Simulation summary

elementary step Ru(cyclo[CCH2CH2CHCHCH2CH2CH])(CO)3(ads) → Ru(CO)3(ads) + cyclo[CCH2CH2CHCHCH2CH2CH](ads) on the Ru(0001) surface by harmonic transition-state theory on rev-vdW-DF2 (remark: this method missed its lab check on barriers; a ligand is bound by another atom than usual; the saddle is mainly another motion than the bond's breaking) -> log₁₀ of the forward rate constant k_f (s⁻¹) at 200 °C 11.8, log₁₀ of the forward rate constant k_f (s⁻¹) at 300 °C 11.9, log₁₀ of the forward rate constant k_f (s⁻¹) at 400 °C 12.0
the aqueous reaction NH2OH + Si(NH2)3(NHSiH3) → Si(NH2)3(ONH2) + SiH3(NH2), undissociated molecules at 1 mol/L in pure water, no explicit solvent by ωB97M-V/C-PCM//B3LYP-D4 (remark: checked against only a few measurements) -> reaction free energy at 25 °C -28.1 kJ mol⁻¹
GaAs (space group F-43m) doped with 6.9×10²⁰ cm⁻³ Si occupying 3.12% of the Ga sublattice, periodic neutral impurities, r2SCAN lattice of the undoped host, spin-orbit coupling neglected by LAK on r2SCAN geometries (remark: not checked against measurements; the sampled k-points may miss some valleys) -> height of the Fermi level above the conduction band bottom 0.583 eV
RuAl(110) (clean surface), surface Al atom (bonded to 6 Ru and 4 Al, and to Ta of the adsorbate; level with the adsorbate-free surface's top heavy atom) beside intact adsorbed TaF5, coverage 1.00 × 10¹⁴ cm⁻² by PBEsol ΔSCF on r2SCAN+rVV10 geometries (remark: its lab check passed, but had no case like this) -> Al 2p3/2 BE shift from the substrate signal 0.22 eV
Ir cluster with 2 atoms on Ta(110), lowest in energy among the flat-lying isomers by r2SCAN+rVV10 -> smallest Ir-Ir separation within the cluster 3.16 Å, distance to the nearest surface Ta atom 2.45 Å, total Bader charge of the cluster -2.27 e, total Hirshfeld spin moment of the cluster 0.0 μ_B, E_adh (vs. isolated cluster at its as-adsorbed geometry, positive if bound) 14.98 eV
Al cluster with 3 atoms on Co(0001), most favorable adsorption geometry found, cluster unreacted with the surface by r2SCAN+rVV10 (remark: this method missed its lab check) -> binding energy per atom relative to isolated adatoms (positive = bound) 0.18 eV, energy to remove one atom from the cluster as an isolated adatom 0.52 eV, energy per atom relative to the bulk metal -0.36 eV, energy released per atom on forming the adsorbed cluster from free gas-phase atoms (positive if exothermic) 4.10 eV
dissociative (e,2e) reaction of gas-phase SiCl2BrI leading to neutral SiCl2I and the Br⁺ ion by PBE0-D3(BJ)//ωB97X-D3(BJ) (remark: not checked against measurements) -> 0 K thermochemical limit for the reaction 15.47 eV
isolated neutral N–Cs atom pair, zero of energy at infinitely separated atoms, lowest electronic state obtained by scalar-relativistic r2SCAN (remark: not checked against measurements) -> two-body interaction energy at 0.5 Å separation 787.0 eV, two-body interaction energy at 0.6 Å separation 451.4 eV, two-body interaction energy at 0.7 Å separation 275.6 eV, two-body interaction energy at 0.8 Å separation 174.8 eV, two-body interaction energy at 0.9 Å separation 111.1 eV, two-body interaction energy at 1 Å separation 69.00 eV
gas-phase DEA reaction ReO2(NH2) + e⁻ → ReO(NH2) + O⁻ by B2GP-PLYP-D3(BJ)//ωB97X-D3(BJ) (remark: not checked against measurements) -> 0 K thermochemical limit for the reaction 6.08 eV
isolated neutral Cr–Bi atom pair, most stable electronic state found within the spin-unrestricted approach by scalar-relativistic r2SCAN -> excess of α over β electrons at an interatomic distance of 1.5 Å 5, excess of α over β electrons at an interatomic distance of 1.6 Å 5
Al3Zr(111) (L1_2, Cu3Au prototype) with one H* adsorbate per cell, surface cell area 116 Å² by LAK + Boltzmann transport (remark: the same calculation in r2SCAN missed its lab check on pure metals; a wider cell would probably scatter more) -> fraction of drift momentum lost in surface scattering, 1 - p (0 if specular) 0.522, thickness-normalised excess resistivity Δρ·d for one surface of a thick film 9.17 μΩ cm nm, diffuse surface scattering cross section per defect 3.8 Å², increase in ρt over the clean surface, normalized to 1 defect per nm² 0.66 μΩ cm nm
reaction SiH2FI⁺(g) → SiH2F(g) + I⁺(g) by ωB97M-V//ωB97X-D3(BJ) (remark: not checked against measurements) -> dissociation energy (T = 0 K) 3.91 eV
isolated neutral Ge–Bi atom pair, classical trajectories on the repulsive branch of the lowest potential curve found, Bi impinging on stationary Ge, laboratory impact energy by scalar-relativistic r2SCAN (remark: not checked against measurements) -> nuclear stopping cross section at 388 eV 740 eV Å², nuclear stopping cross section at 1163 eV 1440 eV Å², nuclear stopping cross section at 3877 eV 2760 eV Å², nuclear stopping cross section at 11632 eV 4540 eV Å²
hexagonal GaN (gallium nitride) [P63mc, #186], Si on N's site at the I2 stacking fault on (0001), defect charge of -1 by HSE06 on r2SCAN geometries (remark: not checked against measurements) -> dopant segregation energy at the site closest to the fault plane, taken from the side of the polar fault with the lower dopant energy, negative values meaning segregation is favored -0.055 eV, minimum segregation energy over sites near the planar fault, for the side of the polar fault on which the defect has the lower energy, negative if bound to the fault -0.079 eV
amorphous TiO2 with 4.1 OH per nm², reaction [C4H12NSi]* + Ru(tmm)(CO)3 → [C4H12NSi]Ru(tmm)(CO)2* + CO (Ru(tmm)(CO)3 = tricarbonyl(trimethylenemethane)ruthenium) at a full inhibitor layer of bis(dimethylamino)dimethylsilane (bound by SiMe2(NMe2)2 + H* → SiC4H12N* + C2H7N; 2.0 per nm²), less one molecule per cell,, 1.46 nm² cell by ωB97M-V//r2SCAN+rVV10 (remark: not checked against measurements; an unconfirmed saddle; one patch of a glass that a learned potential made) -> transition-state energy relative to the separated reactants 1.24 eV, transition-state energy relative to the adsorbed state 2.10 eV
β-gallium(III) oxide, Ni_Ga defect, Ga site surrounded by 6 O atoms averaging 2.00 Å away, m_tot(q = 0) = 1 μB, m_tot(q = -1) = 2 μB by HISS (remark: a lower electronic state was found; such values missed their lab check) -> PL band width W(0 K) for electron capture by the 0 state 0.65 eV